First-principles data

r2SCAN shifted to the HSE06 gap gives monoclinic bismuth magnesium tantalum oxide (BiMgTaO<sub>5</sub>) [P2<sub>1</sub>/c] a refractive index at 589 nm normal to the bc plane of 2.00, a refractive index n in the crystallographic c direction at λ = 589 nm of 2.01 and a n (E ∥ b, λ = 589 nm) of 2.04.
r2SCAN shifted to the HSE06 gap gives trigonal CdRhIO<sub>6</sub> [P-31c] an index of refraction at 589 nm for light polarized perpendicular to the c-axis of 2.48 and a refractive index n in the crystallographic c direction at λ = 589 nm of 2.11.
r2SCAN shifted to the HSE06 gap gives monoclinic BiGa<sub>2</sub>O<sub>2</sub>(AsO<sub>4</sub>) [C2/c] a n (E ∥ b, λ = 589 nm) of 2.02, a refractive index at 589 nm in a direction 11° from the a axis of 2.06 and a refractive index at 25° from [001] at a wavelength of 589 nm of 2.16.
r2SCAN+U shifted to the HSE06 gap gives monoclinic CaMnAs<sub>2</sub>O<sub>7</sub> [P2<sub>1</sub>/c] a refractive index at 39° from [001] at a wavelength of 589 nm of 1.73, a refractive index at 589 nm in a direction 16° from the a axis of 1.77 and a n (E ∥ b, λ = 589 nm) of 1.78.
r2SCAN+rVV10 shifted to the HSE06 gap gives NaBrCl3 [P1] a refractive index at 33° from [001] at a wavelength of 589 nm of 1.61, a refractive index at 589 nm in a direction 41° from the b axis of 2.11 and a refractive index at 589 nm in a direction 53° from the b axis of 2.35.
r2SCAN+rVV10 shifted to the HSE06 gap gives tetragonal Na<sub>2</sub>MnGeSe<sub>4</sub> [I-4] an index of refraction at 589 nm for light polarized perpendicular to the c-axis of 2.50 and a refractive index n in the crystallographic c direction at λ = 589 nm of 2.38.
r2SCAN+rVV10 shifted to the HSE06 gap gives monoclinic PrYNBr<sub>3</sub> [C2/m] a refractive index at 589 nm in a direction 20° from the a axis of 2.09, a n (E ∥ b, λ = 589 nm) of 2.15 and a refractive index at 50° from [001] at a wavelength of 589 nm of 2.17.
r2SCAN shifted to the HSE06 gap gives orthorhombic RbInMo<sub>2</sub>O<sub>8</sub> (rubidium indium molybdate) [Pnma] a RI at 589 nm (along a) of 1.94, a n (E ∥ b, λ = 589 nm) of 1.90 and a refractive index n in the crystallographic c direction at λ = 589 nm of 1.93.
r2SCAN+U+rVV10 shifted to the HSE06 gap gives tetragonal radium cobalt chloride (RaCoCl<sub>4</sub>) [I4<sub>1</sub>/amd] an index of refraction at 589 nm for light polarized perpendicular to the c-axis of 1.66 and a refractive index n in the crystallographic c direction at λ = 589 nm of 1.69.
r2SCAN shifted to the HSE06 gap gives orthorhombic lanthanum iridium oxide (LaIrO<sub>3</sub>) [Pnma] a RI at 589 nm (along a) of 2.94, a n (E ∥ b, λ = 589 nm) of 2.82 and a refractive index n in the crystallographic c direction at λ = 589 nm of 2.88.
r2SCAN+rVV10 shifted to the HSE06 gap predicts that triclinic C<sub>20</sub>H<sub>20</sub>N<sub>2</sub>O<sub>8</sub>Zn [P-1] has a refractive index at 589 nm in a direction 31° from the b axis of 1.66, a refractive index at 589 nm in a direction 11° from the a axis of 1.87 and a refractive index at 43° from [001] at a wavelength of 589 nm of 1.98.
r2SCAN+rVV10 shifted to the HSE06 gap predicts that PaBr4F [I4/m] has an index of refraction at 589 nm for light polarized perpendicular to the c-axis of 2.13 and a refractive index n in the crystallographic c direction at λ = 589 nm of 1.70.